DFT results

## SiCl(CH3)3 + SiF2 → CH3Si(CH3)2SiClF2 (insertion, gas phase)
ωB97X-D3(BJ) results
reaction entropy ΔSr (298 K, 1 bar): -158.1 J/(mol K)
ΔZPVE from reactants to products: 7.1 kJ/mol

## bixbyite In2O3 in Ia-3, Mg on In's site next to a vacancy of O, on the In site with 6 O neighbours at a mean 2.19 Å, net spin 1 μB at charge +2 and 0 μB at charge +1, in a metastable form at charge +1
HISS results
mass-weighted displacement ΔQ between charge states +2 and +1: 3.25 amu^½ Å
max. atomic displacement, +2/+1: 0.31 Å